First-principles data

With r²SCAN, we obtain for TlScS$_2$ [P6$_3$/mmc] a V/N of 23.5 Å^3/atom.
With GGA-PBE, we obtain for TaNiSi [P-62m] a formation enthalpy of -0.60 eV per atom.
With r²SCAN, we obtain for NaAuS$_2$ [P4/mbm] a mass per unit volume of 5.45 g/cm^3 and a cohesion energy of 3.18 eV per atom.
With r2SCAN+rVV10, we obtain for KCu$_2$TaS$_4$ [Ama2] a net spin moment of 0.00 Bohr magnetons per atom.